{"compound": "InGaZnO4 (amorphous, quench rate = 270 K/ps)", "system": "Zn atom (bonded to 4 O at 1.90 to 2.04 Å), quenched structure 6, no defects", "method": "HSE06 on r2SCAN geometries", "remark": "such values missed their lab check; a learned potential made the glass", "quadrupole coupling C_Q of ⁶⁷Zn [MHz]": 19.0}